Simulation summary

Task: estimate the harmonic transition-state theory on RPBE//rev-vdW-DF2 result for the elementary step HCHO(ad) → CH2(ad) + O(ad) on acac-modified Ru(0001) (ligand density 2.5 nm⁻²) (1.59 nm² cell, acac: acetylacetonate) (remark: the barrier may be too high, as the path starts above the reactants' lowest state; any barrier to entering the layer is left out).
Answer: log10(reaction probability per collision from the gas) at 300 °C, site blocking by the layer ignored -10.7

Task: estimate the harmonic transition-state theory on optB88-vdW//rev-vdW-DF2 result for the Al(C2H5)3* → Al(C2H5)2* + C2H5* step on a mixed Al/Sc-terminated Al3Sc(111) slab carrying 3.4 co-adsorbed N(CH3)2 per nm² (1.16 nm² cell) (remark: the same calculation in rev-vdW-DF2 missed its lab check on clean surfaces' barriers; the layer rearranges into a higher form than its reference, and a lower one may exist; any barrier to entering the layer is left out; may be too fast, as any rise to the separated fragments isn't counted).
Answer: log10(reaction probability per collision from the gas) at 300 °C, site blocking by the layer ignored -9.4

Q: What does harmonic transition-state theory on r²SCAN+rVV10//rev-vdW-DF2 give for the elementary step N2O(ad) → N2(ad) + O(ad) on acac-modified Ir(111) (ligand density 3.1 nm⁻²) (1.61 nm² cell, acac: acetylacetonate) (remark: the same calculation in rev-vdW-DF2 missed its lab check on clean surfaces' barriers; the layer has a lower arrangement that the search missed; the search may have missed a lower arrangement of the layer)?
A: The log10(reaction probability per collision from the gas) at 300 °C, site blocking by the layer ignored is 0.0.

Task: estimate the harmonic transition-state theory on RPBE//rev-vdW-DF2 result for the reaction Ti(CH3)2Cp2* → Ti(cyclo[CCHCHCHCH])(CH3)2(Cp)* + H* on Si-terminated C54-TiSi2(111) precovered with 2.8 (Cp) per nm² (1.82 nm² cell) (remark: the surface itself rearranges; may be too fast, as any rise to the separated fragments isn't counted).
Answer: log10(reaction probability per collision from the gas) at 300 °C, site blocking by the layer ignored -37.0

Q: What does harmonic transition-state theory on RPBE//rev-vdW-DF2 give for the dissociation of adsorbed CH3CH2OH into adsorbed CH3CH2O and H on Mo(110) at an EtCp precoverage of 2.3 nm⁻² (1.75 nm² cell) (remark: any barrier to entering the layer is left out)?
A: The log10(reaction probability per collision from the gas) at 300 °C, site blocking by the layer ignored is -11.1.

Q: What does harmonic transition-state theory on rev-vdW-DF2 give for the reaction Ru(dmbd)(CO)3* → Ru(dmbd)(CO)2* + CO* on Al-terminated RuAl(100) precovered with 1.2 dmbd per nm² (1.61 nm² cell, dmbd: 2,3-dimethylbutadiene) (remark: this method missed its lab check on clean surfaces' barriers; the barrier may be far too high, as the path may not begin at the reactant's lowest pose; the saddle has no imaginary mode on a rigid slab; any barrier to entering the layer is left out; may be too fast, as any rise to the separated fragments isn't counted)?
A: The log10(reaction probability per collision from the gas) at 300 °C, site blocking by the layer ignored is -4.1.

Task: estimate the harmonic transition-state theory on RPBE//rev-vdW-DF2 result for the reaction RhCl(CO)2* → RhCl(CO)* + CO* on Rh(211) precovered with 7.5 O per nm² (1.07 nm² cell) (remark: the barrier may be too high, as the path starts above the reactants' lowest state; the layer rearranges into a higher form than its reference, and a lower one may exist; may be too fast, as any rise to the separated fragments isn't counted).
Answer: log10(reaction probability per collision from the gas) at 300 °C, site blocking by the layer ignored -2.3

Task: estimate the harmonic transition-state theory on RPBE//rev-vdW-DF2 result for the reaction Ti(CH3)Cl3* → Ti(CH3)Cl2* + Cl* on Al-terminated γ-TiAl(110) precovered with 6.6 C2H5 per nm² (1.37 nm² cell) (remark: the barrier may be far too high, as the path may not begin at the reactant's lowest pose; the surface itself rearranges; the layer rearranges into a higher form than its reference, and a lower one may exist; may include a further rebuilding of the surface; the barrier may be far too high, as the top wasn't joined to the reactant; no saddle, as the path falls straight to the products; may be too fast, as any rise to the separated fragments isn't counted).
Answer: log10(reaction probability per collision from the gas) at 300 °C, site blocking by the layer ignored -41.6

Q: What does harmonic transition-state theory on RPBE//rev-vdW-DF2 give for the reaction Ni(acac)2* → Ni(CH3C(O)CHC(CH2)O)(acac)* + H* on Ni/Si-terminated NiSi(111) precovered with 2.6 H per nm² (1.54 nm² cell, acac: acetylacetonate) (remark: may be too fast, as any rise to the separated fragments isn't counted)?
A: The log10(reaction probability per collision from the gas) at 300 °C, site blocking by the layer ignored is -21.4.

Q: What does harmonic transition-state theory on optB88-vdW//rev-vdW-DF2 give for the reaction HCl* → Cl* + H* on Ni-terminated δ-Ni2Si(100) (axes b < a < c) precovered with 2.9 PF3 per nm² (1.05 nm² cell) (remark: the same calculation in rev-vdW-DF2 missed its lab check on clean surfaces' barriers; any barrier to entering the layer is left out)?
A: The log10(reaction probability per collision from the gas) at 300 °C, site blocking by the layer ignored is 0.0.

Q: What does harmonic transition-state theory on rev-vdW-DF2 give for the reaction CH4* → CH3* + H* on Si-terminated tetragonal MoSi2(112) precovered with 6.5 CH3 per nm² (1.24 nm² cell) (remark: this method missed its lab check on clean surfaces' barriers; the layer has a lower arrangement that the search missed; the surface itself rearranges; may include a further rebuilding of the surface)?
A: The log10(reaction probability per collision from the gas) at 300 °C, site blocking by the layer ignored is -18.7.

Task: estimate the harmonic transition-state theory on r²SCAN+rVV10//rev-vdW-DF2 result for Ta(CH3)3Cl2(ads) → Ta(CH3)2Cl2(ads) + CH3(ads) on Al3Ta(110) (Al termination, H precoverage 17.2 nm⁻²) (1.4 nm² cell) (remark: the same calculation in rev-vdW-DF2 missed its lab check on clean surfaces' barriers; the surface itself rearranges; the layer rearranges into a higher form than its reference, and a lower one may exist; the search may have missed a lower arrangement of the layer; may include a further rebuilding of the surface; any barrier to entering the layer is left out; only an estimate, as no saddle converged; may be too fast, as any rise to the separated fragments isn't counted; DFT didn't follow the whole path).
Answer: log10(reaction probability per collision from the gas) at 300 °C, site blocking by the layer ignored -8.7

Task: estimate the harmonic transition-state theory on optB88-vdW//rev-vdW-DF2 result for HI* → H* + I* on Si-terminated NbSi2(10-12) with 7.8 F/nm² precoverage (1.53 nm² cell) (remark: the same calculation in rev-vdW-DF2 missed its lab check on clean surfaces' barriers; the layer has a lower arrangement that the search missed; the barrier may be too high, as the path starts above the reactants' lowest state; the surface itself rearranges; counts from the reactant's rearranged layer; the top may be too high, as its layer is in a higher form than the reactant's; any barrier to entering the layer is left out).
Answer: log10(reaction probability per collision from the gas) at 300 °C, site blocking by the layer ignored -4.5

Task: estimate the harmonic transition-state theory on RPBE//rev-vdW-DF2 result for the reaction AlH3(N(CH3)3)* → AlH2(N(CH3)3)* + H* on Al/Ni-terminated NiAl(110) precovered with 2.4 dmap per nm² (1.64 nm² cell, dmap: 1-dimethylamino-2-propoxide) (remark: the layer has a lower arrangement that the search missed; any barrier to entering the layer is left out; may be too fast, as any rise to the separated fragments isn't counted).
Answer: log10(reaction probability per collision from the gas) at 300 °C, site blocking by the layer ignored 0.0

Task: estimate the harmonic transition-state theory on rev-vdW-DF2 result for the reaction IrCl(CO)3* → IrCl(CO)2* + CO* on Si-terminated IrSi(011) (axes b < a < c) precovered with 19.1 Ir per nm² (1.57 nm² cell) (remark: this method missed its lab check on clean surfaces' barriers; may be too fast, as any rise to the separated fragments isn't counted).
Answer: log10 γ at 300 °C, γ = reaction probability per gas-surface collision 0.0

Q: What does harmonic transition-state theory on RPBE//rev-vdW-DF2 give for the SiH3N(CH3)2* → N(CH3)2* + SiH3* step on a mixed Co/Si-terminated CoSi(100) slab carrying 3.4 co-adsorbed CO per nm² (1.17 nm² cell) (remark: only an estimate, as no saddle converged; may be too fast, as any rise to the separated fragments isn't counted)?
A: The log10(reaction probability per collision from the gas) at 300 °C, site blocking by the layer ignored is -8.0.